Simulation summary

| crystal | space group | system | method | remark | result |
|---|---|---|---|---|---|
| gaseous Si2 | - | name: disilicon | PBE0-D3(BJ)//ωB97X-D3(BJ) | - | adiabatic ionisation energy 7.85 eV |
| monoclinic HfO₂ | No. 14 | F substitutional on O (FO), on O bonded to 3 Hf at 2.08 Å on average, magnetization 0 μB per cell at charge +1 and 1 μB per cell at charge 0 | HSE | - | mass-weighted displacement ΔQ between charge states +1 and 0 2.29 amu^½ Å; ΔR_max between charge states +1 and 0 0.19 Å |
| an O vacancy near the interface of Hf0.5Zr0.5O2/SiO2 on Si(001) | - | 4.6 Å into the amorphous Hf0.5Zr0.5O2 from interface 2, the first interface of SiO2 with Hf0.5Zr0.5O2, total charge +1, reaction: H in the O vacancy → the vacancy + H on a nearby anion | r²SCAN | one path at one site in one model; an end point may not be fully relaxed; the reactants have a lower arrangement; not checked against measurements | barrier for the forward reaction 1.89 eV |
| a 4-layer stack of MoS2 in AbA BcB CbC BaB stacking | - | sites lettered from the bottom, anions in capitals | HSE06 on r²SCAN+rVV10 geometries | not checked against measurements | calculated bandgap 1.52 eV |
| monoclinic ZrO₂ | - | pair made of a Hf substitutional on Zr and a H interstitial defect (Hf_Zr–Hᵢ), charge -1, C1 symmetry, local vibrational mode: the 2nd highest of 3 | HSE06 at r²SCAN's lattice | - | harmonic vibrational wavenumber 1359 1/cm |
| gaseous ZnO | - | name: zinc monoxide | B2GP-PLYP-D3(BJ)//ωB97X-D3(BJ) | not checked against measurements; the neutral has a lower form | adiabatic ionisation energy 8.90 eV; EA_v 2.10 eV |
| CCCCC adsorbed on the Si-terminated CoSi₂(111) surface | - | - | r²SCAN+rVV10//rev-vdW-DF2 | the same calculation in rev-vdW-DF2 missed its lab check; the surface itself rearranges | E_form using CH₄ gas and H₂ gas as references 10.73 eV |
| a shorted capacitor of wurtzite Al0.67Sc0.33N (0001) between Ti(0001) electrodes | - | 8 cation planes thick, ordered alloy with zigzag chains of the rarer cation, hcp Ti strained to fit the film, single domain | r²SCAN+rVV10 | not checked against measurements; an electrode reconstructed; an interface reacted | ratio of the out-of-plane polarization in the middle of the film to that of the bulk 101 % |
| removal of the CH₃C(O)CHC(CH₂)O ligand from adsorbed Mo(CH₃C(O)CHC(CH₂)O) on Mo(111) to form Mo* + CH₃C(O)CHC(CH₂)O* | - | - | r²SCAN+rVV10//rev-vdW-DF2 | this method puts whole depositions too far uphill | ΔrE for separately adsorbed species 0.16 eV |
| zinc-blende ZnS | F-43m | Cl on S's site next to interstitial H, in its lowest form at each charge | r²SCAN | not checked against measurements | relaxation volume of the defect with charge 0 8.7 Å³; lower bound over defect orientations of the formation energy change per unit tensile biaxial strain in the (001) plane, defect charge 0 -59 meV/%; (dE_f/dε_∥)_max over orientations, (001) biaxial strain, tension positive, q = 0 14 meV/%; strain derivative of the defect formation energy for uniaxial stress along [110] (tensile strain positive), charge state 0, minimum over defect orientations -30 meV/%; strain sensitivity of the defect formation energy under [110] uniaxial tensile stress, signed maximum over orientations (q = 0) 39 meV/% |
| V_O near an interface of HfO₂/SiO₂/Si(110) | - | 1.5 Å deep in amorphous HfO₂ from its first interface with SiO₂, interface 2, site bonded to 3 Hf | HSE | one site in one model; this method missed its lab check | thermodynamic charge-state transition energy (+1/0) from the top of the silicon valence band 0.80 eV; separation of the Si conduction-band bottom from the +1/0 charge-state transition level, E_CBM − ε 0.33 eV; ε(+1/0) − E_VBM, a-SiO₂ 4.51 eV; CTL (+1/0) depth below the a-SiO₂ CBM 2.96 eV; ε(+1/0) − E_VBM, a-HfO₂ 3.61 eV; CTL (+1/0) depth below the a-HfO₂ CBM 1.95 eV |
| amorphous TiO2 with 4.1 OH per nm² | - | reaction HfCp(OMe)3 → Hf(C5H5)(OMe)2* + OMe* (HfCp(OMe)3 = (cyclopentadienyl)trimethoxohafnium), 1.46 nm² cell, gas at 10 Pa | transition-state theory on optB88-vdW//r²SCAN+rVV10 | r2SCAN+rVV10 missed its lab check on sticking probabilities; one patch of a glass that a learned potential made; the product can fall back, so it assumes a further step that takes 1 s; the saddle may be that of another motion; with estimated vibrations | log10 of the net turnover frequency in s⁻¹ at 150 °C, neglecting competing reactions -4.2; log10 of the net turnover frequency in s⁻¹ at 250 °C, neglecting competing reactions -3.4; log10 of the net turnover frequency in s⁻¹ at 350 °C, neglecting competing reactions -5.4; log10 of the net turnover frequency in s⁻¹ at 450 °C, neglecting competing reactions -7.3 |
| bare α-Al2O3(0001) | - | etch step CF4(g) → CF2 (on 1 O) + 2 F (each on 1 Al) (CF4 breaking its C-F bond), 1.37 nm² cell | RPBE//r²SCAN+rVV10 | not checked against measurements | adsorption energy E_ads prior to reaction, with negative values for exothermic adsorption 0.12 eV; energy change from the separated reactants to the product -2.01 eV |
| BN | F-43m | interstitial Na, charge +1, no free-carrier scattering, 1e20 defects/cm³ | r²SCAN + T-matrix and Boltzmann transport | this method missed its lab check on dopants that give free carriers; the defect's scattering is probably a little low | κph at T = 200 K 579 W/m·K; κph at T = 400 K 247 W/m·K; κph at T = 600 K 203 W/m·K |
| SiO₂/Si(001) | - | Si atom (bonded to 1 S at 2.12 Å and 3 Si at 2.33 to 2.40 Å; bonded to the added S; 0.8 Å into the Si from the interface) at a Si dangling bond (backed by three Si, a model of the Pb1 centre) with added SH (charge 0; 0.4 Å into the amorphous SiO2 from the interface) in a stack | PBEsol ΔSCF on HSE06 geometries | atoms' shifts narrowly missed their lab check; one small model of the interface; the frozen core made Si's shifts 12% too large in test molecules | Si 2p core-level shift relative to the same atom in the defect-free structure 0.25 eV; Si 2p core-level shift in the initial-state approximation, with respect to the same atom in the absence of the defect 0.32 eV; final-state contribution to the Si 2p core-level shift relative to the same atom without the defect -0.07 eV |
| TaRuP (tantalum ruthenium phosphide) | No. 62 | r2SCAN-relaxed structure, b < a < c | r²SCAN + SOC | - | specific Sharvin conductance, (001) plane 0.126 ×10¹⁵ S/m²; specific Sharvin conductance, (100) plane 0.190 ×10¹⁵ S/m²; specific Sharvin conductance, (010) plane 0.198 ×10¹⁵ S/m²; specific Sharvin conductance, (110) plane 0.200 ×10¹⁵ S/m²; specific Sharvin conductance, (101) plane 0.172 ×10¹⁵ S/m²; specific Sharvin conductance, (011) plane 0.189 ×10¹⁵ S/m² |
| Ge | Fd-3m | Ge vacancy at the 90° Shockley partial, Burgers vector 1/6⟨112⟩, line along ⟨110⟩, glide plane (111), core structure: glide set, with the double-period reconstruction, one defect per 16.1 Å of line | HSE06 on r²SCAN geometries | the same calculation in r2SCAN missed its lab check in Si; an electronic state is unsure | segregation energy to the dislocation with EF at VBM + 0.04 eV, sign chosen so that positive means attraction 1.71 eV; segregation energy to the dislocation with EF at VBM + 0.61 eV, sign chosen so that positive means attraction 1.44 eV |
| a-InGaZnO₄ (cooling rate 270 K/ps) | - | In atom (bonded to 6 O; 3.39 Å from the defect) at interstitial H (charge -1; as a hydroxyl; nearest metals Zn at 2.6 Å, In at 2.6 Å, In at 2.7 Å, Ga at 3.0 Å and In at 3.4 Å) | LAK on r²SCAN geometries | such values missed their lab check, which had only other elements; a learned potential made the glass; metals trap two of the electrons, and in HSE06 such forms are almost never as stable as charge +1 | C_Q(¹¹⁵In) -91 MHz |
| GaN (gallium nitride) | - | pair made of an As substitutional on N and a Ga monovacancy (AsN–VGa), M_tot = 1 μ_B at q = -2, M_tot = 0 μ_B at q = -3 | HISS | such values missed their lab check | emission linewidth at 0 K for hole capture by the -3 charge state 0.37 eV |
| cleavage of the Si–O bond by aqueous F⁻ in the SiF₃-OSi(OSiH₃)₃ cluster model of SiO₂ | - | 3 additional explicit water molecules, 1 M etchant, associative mechanism | B3LYP-D4/C-PCM | this method missed its lab check | Gibbs free energy at 25 °C of the upper point relative to the lower point (points taken from the ωB97M-V barrier) 30.4 kJ/mol |
| AuAl<sub>2</sub> | Fm-3m | Cl substitutional on Al | RPBE | not checked against measurements | formation energy relative to the most stable Cl site in the extreme Au-rich limit, where a native defect has zero formation energy 0.00 eV; formation energy relative to the most stable Cl site in the extreme Al-rich limit, where a native defect has zero formation energy 0.98 eV; E_f − E_f,min for Cl sites at mid-range chemical potentials 0.00 eV |
| α-quartz SiO₂ | No. 154 | pair made of a Si monovacancy and a H interstitial defect (V_Si–Hᵢ), charge +1, C1 symmetry, local vibrational mode: the highest of 3 found about its light atoms, mainly a stretch of O-H | r²SCAN | further local modes may be missing; may depend on the cell's size and k-points | fraction of the mode's kinetic energy localized on the defect's H atom 0.94; mode kinetic energy fraction on O at 0.96 Å from the defect's H 0.06; angle of the mode eigenvector to the crystallographic c axis at the defect's hydrogen atom 27 degrees |
| reaction MoH(Cp)* → MoH* + (Cp)* on Si-terminated Mo3Si(110) | - | - | optB88-vdW//rev-vdW-DF2 | the same calculation in rev-vdW-DF2 missed its lab check | forward barrier Ea,fwd, referenced to the adsorbed reactant 2.35 eV |
| second intermediate in the aqueous cleavage of the Si-H bond of SiH(SiH3)2-H (a cluster model of silicon) by OH⁻ with N(CH3)4⁺ | - | 3 further explicit waters, etchant at 1 mol/L, its parts already together, associative path; at this point: with the bond broken and a new group on the center | B3LYP-D4/C-PCM | - | Si–H_LG distance (LG: leaving group) 3.503 Å; Si–O bond distance (new bond) 1.651 Å; ∠(new ligand–central atom–leaving group) 34 degrees |
| ordered Hf₀.₅Zr₀.₅O₂ | No. 2 | C substitutional on Hf (CHf), chemically ordered alloy | HSE | this charge state isn't settled | shortest C–O bond length, q = 0 1.27 Å; carbon displacement from the lattice site in the 0 charge state 1.31 Å; shortest C–O bond length, q = -1 1.36 Å; carbon displacement from the lattice site in the -1 charge state 1.04 Å; shortest C–O bond length, q = -2 1.33 Å; carbon displacement from the lattice site in the -2 charge state 0.90 Å |
| gas-phase reaction GaMe2(iPr) → GaMe2 + iPr | - | - | CCSD(T)//PBE0-D3(BJ) | not checked against measurements | bond strength as the dissociation enthalpy at T = 298 K 285.7 kJ/mol |
| Zn/Zr co-substituted AlN in the layered hexagonal phase, kept flat, with cation-site fractions of 8.33% and 8.33%, respectively | - | 0 GPa, Al₄₀Zn₄Zr₄N₄₈ quasirandom supercell, single configuration | HSE06 on r²SCAN+rVV10 geometries | this method missed its lab check | calculated bandgap (counting any defect levels) 3.17 eV |
| non-crystalline Si₃N₄ with 4.3 surface NH₂ and 4.3 surface NH per square nanometer | - | reaction N-H* + Hf(NMe2)4 → N-Hf(NMe2)3* + HNMe2 (Hf(NMe2)4 = tetrakis(dimethylamido)hafnium) at a full inhibitor layer of CF3COOH (bound by CF3COOH + NH2* → C2O2F3* + NH3; 3.4 per nm²), less one molecule per cell,, A = 1.16 nm², P = 10 Pa | transition-state theory on rev-vdW-DF2//r²SCAN+rVV10 | not checked against measurements; its edge-sharing tetrahedra may be unusually reactive; one patch of a glass that a learned potential made; the slab has a lower form; with estimated vibrations | log10 of the net turnover frequency in s⁻¹ at 150 °C, neglecting competing reactions -8.7; log10 of the net turnover frequency in s⁻¹ at 250 °C, neglecting competing reactions -8.2; log10 of the net turnover frequency in s⁻¹ at 350 °C, neglecting competing reactions -7.8 |
| clean TiN (100) facet | - | reaction BuCHCH2 → C6H11* + H* (by C-H scission, on the surface's metal atoms; BuCHCH2 = 1-hexene), A = 1.16 nm², P = 10 Pa | transition-state theory on r²SCAN+rVV10 | this method missed its lab check on sticking probabilities | log10(k_rev/s⁻¹) at 250 °C 4.4; log10 γ (γ = reaction probability per collision) at 250 °C -8.3 |
| Al(CH₃CH(CH₂)CH₃)3Cl* → Al(CH₃CH(CH₂)CH₃)3* + Cl* on the Al/Ir-terminated IrAl(110) surface | - | - | harmonic transition-state theory on rev-vdW-DF2 | this method missed its lab check on barriers; the barrier may be far too high, as the path may not begin at the reactant's lowest pose; only an estimate, as no saddle converged | log₁₀(k_−1/s⁻¹), reverse step, per site with θ = 1 for each reacting adsorbate, T = 300 °C 3.9 |
| amorphous Ga-Zn-O with Ga:Zn = 5:1 | - | O atom (bonded to 3 Ga; 3.01 Å from the defect) at an O vacancy holding one H (charge -1; as H on metal; the missing O was bonded to 3 Ga; nearest metals Ga at 1.5 Å, Ga at 1.7 Å, Ga at 1.9 Å, Ga at 3.3 Å and Ga at 3.5 Å) | r²SCAN | such values missed their lab check; a learned potential made the glass; metals trap two of the electrons, and in HSE06 such forms are almost never as stable as charge +1 | nuclear quadrupole coupling constant C_Q of ¹⁷O 5.51 MHz; asymmetry ηQ of the quadrupole coupling tensor 0.48 |
| wurtzite (B4) ZnO with a bare (101̄0) surface | - | C atom (in C9H24HfN3; bonded to 2 H, N and C; one of 3 alike) of the adsorbed product of the step Hf(NEtMe)4 → Hf(NEtMe)3* + NEtMe*, surface coverage 0.75 nm⁻² | HSE06 ΔSCF on r²SCAN+rVV10 geometries | its lab check passed, but had no case like this; the product may have lower forms | C 1s core ionization energy (relative to the vacuum level of the surface with no adsorbate, calibrated using one experimental peak) 290.83 eV |